When Zn on Zr's site in monoclinic ZrO2 [P21/c] is calculated with r2SCAN with HSE06 band edges (remark: a further charge may be stable), the highest stable charge is 0.00 e and the lowest stable charge is -2 e. We ran ωB97M-V//ωB97X-D3(BJ) on gaseous SiHMe3 (name: trimethylsilane) (remark: not checked against measurements) and found that its vertical ionization energy is 10.73 eV and its adiabatic ionization energy is 9.62 eV.